First-principles data

Task: estimate the optB88-vdW//r2SCAN+rVV10 result for the reaction O-H* + ZrCl4 → O-ZrCl3* + HCl at a full inhibitor layer of butanethiol (bound by BuSH + OH* → C4H9S* + H2O; 3.3 per nm²) on OH-terminated amorphous HfO2 (6.7 OH nm⁻²) (lateral cell area: 1.19 nm²) (remark: not checked against measurements; from a constrained structure, not a true saddle; one patch of a glass that a learned potential made).
Answer: saddle-point energy relative to the isolated reactants -0.77 eV, reaction barrier from the adsorbed state 0.80 eV and change in transition-state energy on inhibition, inhibited minus uninhibited, most favourable site on each surface 0.71 eV

Q: What does transition-state theory on rev-vdW-DF2//r2SCAN+rVV10 give for the reaction Ta(NtBu)(NMe2)3 → C10H26N4Ta* + H* (by C-H scission; Ta(NtBu)(NMe2)3 = (tert-butylimido)tris(dimethylamido)tantalum) at a full inhibitor layer of butanethiol (bound by BuSH → C4H9S* + ½ H2; 6.1 per nm²) on bare (110) face of tungsten (surface cell area 1.48 nm², p = 10 Pa) (remark: not checked against measurements; from a constrained structure, not a true saddle; with estimated vibrations)?
A: The Ea(from adsorbed state, 250 °C) in the Arrhenius rate law is 6.57 eV, the log10 of the rate constant from the adsorbed state in s⁻¹ at 250 °C is -54.2 and the log10 of the reaction probability at 250 °C is -70.1.

Task: estimate the transition-state theory on rev-vdW-DF2//r2SCAN+rVV10 result for bis(ethylcyclopentadienyl)ruthenium adsorbed on a full inhibitor layer of 1,3-diisopropylimidazol-2-ylidene (bound by IiPr → IiPr*; 1.3 per nm²), less one molecule per cell, on bare Cu(111) (1.48 nm² cell) (remark: not checked against measurements; with estimated vibrations).
Answer: Arrhenius desorption activation energy of the intact molecule at 250 °C 0.92 eV, log10(k_des/s⁻¹) for molecular desorption at 150 °C 7.3, log10(k_des/s⁻¹) for molecular desorption at 250 °C 9.4 and log10(k_des/s⁻¹) for molecular desorption at 350 °C 10.8

Task: estimate the transition-state theory on rev-vdW-DF2//r2SCAN+rVV10 result for the reaction MoO2(acac)2 → C10H13MoO6* + H* (by C-H scission; MoO2(acac)2 = bis(acetylacetonato)dioxomolybdenum) on bare (0001) face of ruthenium (surface cell area 1.57 nm², p = 10 Pa) (remark: this method missed its lab check on sticking probabilities; a bond of the adsorbed molecule is much longer than in the gas; a structure isn't fully relaxed).
Answer: log10 of the net rate per site in s⁻¹ at 150 °C, for this reaction in the absence of competing ones 4.2, log10 of the net rate per site in s⁻¹ at 250 °C, for this reaction in the absence of competing ones 4.1, log10 of the net rate per site in s⁻¹ at 350 °C, for this reaction in the absence of competing ones 4.1 and log10 of the net rate per site in s⁻¹ at 450 °C, for this reaction in the absence of competing ones 4.0